KNaSiF6 in P312 | PBEsol | static dielectric constant: 6
ZnGePAs in Cc | PBEsol | formation energy: -0.2 eV per atom
trigonal SrPbTeO6 in P312, +3% [0001]/[11-20] shear strain | r2SCAN | static dielectric constant: 10
trigonal TiNbNi2Zn2 in P-3m1, 20 GPa | r²SCAN+SOC (remark: doubtful) | density of states within about 0.2 eV of the Fermi level: 0.354 states/eV per atom
TiSi5C6 in P3m1 | r2SCAN | density: 3.340 g/cm³ | mean distance to the nearest neighbour: 1.897 Å | lattice constant a: 3.117 Å | lattice constant c: 15.38 Å | mean distance from the Ti site to its 4 nearest neighbours: 1.994 Å
CuS in Pmmn | LDA | density of states within about 0.2 eV of the Fermi level: 0.887 states/eV per atom | mean Fermi velocity: 3.549 10⁵ m/s
tetragonal CsLiSe in P4_2/mmc | PBEsol | density: 3.236 g/cm³ | mean distance to the nearest neighbour: 3.317 Å | lattice constant a: 5.464 Å | lattice constant c: 7.521 Å | mean distance from the Li site to its 4 nearest neighbours: 3.317 Å
Mg2LaAs2 in P-3m1 | MS-PBEl | volume: 24 Å³ per atom